| formula | space group | case | functional | result |
|---|---|---|---|---|
| Ba5As3 | P63/mcm | (0001) biaxial strain, ε = +4.5% | r2SCAN | mean density of states in a window of roughly ±0.4 eV centred on E_F 0.462 states/eV per atom; mean in-plane stress σ_∥ (positive = tensile) 2.848 GPa |
| PbAu2SiS4 | I222 | - | TASK | electron band mass 0.77 m_0 |
| Pb4SSe2Te | P4/mmm | - | PBEsol | bulk modulus 52 GPa |
| In2S2Se | R-3m | at the lattice parameters of Sb2S2Se | HSE06+D3 | theoretical energy band gap 1.35 eV |